Simulation summary

We ran hybrid DFT (HSE06) on AgIn2AsSe2 [I-4m2] and found that its calculated smallest valence-to-conduction band separation at the same k-point is 0.51 eV and its calculated energy gap including spin-orbit interaction is 0.42 eV.

When Sc4AsS3 [I4/mmm] is calculated with DFT (r2SCAN), the crystal density is 3.95 g/cm3, the decomposition energy (negative if stable) is 9 meV atom⁻¹, the cohesive energy Ec is 5.47 eV/atom and the DOS at the Fermi level is 0.45 per eV per atom.

When Ag2CdSiS4 [I-42m] is calculated with DFT (r2SCAN), the average volume per atom is 22.2 A^3/atom.

When the (10-10) surface plane of LiMg8Au6 intermetallic [R-3] is calculated with DFT (r2SCAN), the workfunction is 3.76 eV.